InGaZnO4 in P2/m, Se on O's site, Ga and Zn ordered in rows, charge +3, spin 1/2, on the O site with 1 Ga and 3 In at a mean 2.15 Å, about C1 symmetry, nucleus: Ga with 4 O at 1.81 to 1.93 Å and 1 Se at 2.63 Å, 2.63 Å from the atom with the most spin by PBEsol on HSE06 geometries (remark: this charge is never the stable one; the sign means little, as η is near 1) -> nuclear quadrupole coupling constant (NQCC) of gallium-69 29.8 MHz